Compound, Case, Method, Remark, E_elec(products) − E_elec(reactants) [eV], "ΔrG at 200 °C, pi = 1 bar for every gas [eV]", "ΔrG at 300 °C, pi = 1 bar for every gas [eV]", "ΔrG at 400 °C, pi = 1 bar for every gas [eV]"
reaction Ir(MeCp)(chd)(g) + 6 NH3(g) → Ir(s) + C6H6(g) + 6 HCN(g) + 21/2 H2(g), "chd: 1,3-cyclohexadiene", RPBE//rev-vdW-DF2, "this method missed its lab check, putting depositions too far uphill", 11.18, 2.00, 0.59, -0.85